Computed values

Formula, System, Theory, Distance between the Zr and Cl atoms whose bond is broken in the reaction [Å], MBO of the Zr–Cl bond that breaks in the reaction, Distance between the Al and C atoms whose bond is broken in the reaction [Å], MBO of the Al–C bond that breaks in the reaction, Zirconium–carbon distance for the bond that the reaction forms [Å], Mayer bond order of the Zr–C bond formed in the reaction
"post-reactive complex for Zr(CH3)Cl3 + Al(CH3)3 → Zr(CH3)2Cl2 + Al(CH3)2Cl (ligand exchange, gas phase)", singlet, ωB97X-D3(BJ), 2.64, 0.49, 2.03, 0.78, 2.56, 0.40